DFT results

AlAs (space group F-43m), As primary knock-on atom (PKA), PKA bonded to 4 Al, 144-atom supercell, T = 0 K, recoil about 3° off [111] and 68° from the direction to a bonded neighbor, impact parameter 2.1 Å with the Al atom 4.2 Å ahead, single trajectory at a PKA energy of 17.2 eV / r2SCAN molecular dynamics / residual Al vacancy count: 0.00 / residual As vacancy count: 1 / number of displaced atoms remaining (interstitial, off-site or antisite): 2 / number of replacement atoms (excluding antisites): 0.00 / final displacement of the primary knock-on atom: 6.5 Å